First-principles data

1. GaBiO4 [P3121]: PBEsol calculated band gap 1.0 eV